Calculated properties

With DFT-r2SCAN, we obtain for a-In-Ga-Mg-O (In:Ga:Mg = 1:1:1) containing an H_i defect (mean over O sites bonded to 1 In + 2 Ga) (remark: a learned potential made the glass; not checked against measurements) an energy relative to the average O site (charge +1) of 0.11 eV. Calculations on a-In-Sn-Zn-O (In:Sn:Zn = 4:1:1) containing an H_i defect (mean over O sites bonded to 4 In) with DFT-r2SCAN (remark: a learned potential made the glass; not checked against measurements) yield an energy relative to the average O site (charge +1) of 0.10 eV. Calculations on H_i in amorphous SnO2 (mean over O sites bonded to 3 Sn) with DFT-r2SCAN (remark: a learned potential made the glass; not checked against measurements) yield an energy relative to the average O site (charge +1) of 0.08 eV.